{"formula": "Hf3TaC2N2", "sg": "P4/mmm", "xc": "PBEsol", "formation energy [eV per atom]": -1.4}
{"formula": "Cu2MgSnS2Se2", "sg": "C2", "xc": "SevenNet-l3i5 (machine-learned potential)", "formation energy [eV per atom]": -0.6}
{"formula": "Al8P4As3Sb", "sg": "P3m1", "xc": "r2SCAN-L", "formation energy [eV per atom]": -0.6}
{"formula": "Ge3S2Se", "sg": "Cmcm", "xc": "r2SCAN+rVV10", "formation energy [eV per atom]": -0.2}
{"formula": "B5P2AsSb2", "sg": "R3m", "xc": "PBEsol", "formation energy [eV per atom]": 0.1}
{"formula": "cobalt gallium germanide (CoGaGe)", "sg": "F-43m", "xc": "HSE06", "remark": "doubtful: it includes the strain energy of another functional's geometry", "formation energy [eV per atom]": 0.0}
{"formula": "MgTiCuZn intermetallic", "sg": "F-43m", "xc": "SCAN", "formation energy [eV per atom]": -0.2}
{"formula": "NiCu2Al", "sg": "F-43m", "xc": "RPA@r2SCAN", "formation energy [eV per atom]": -0.2}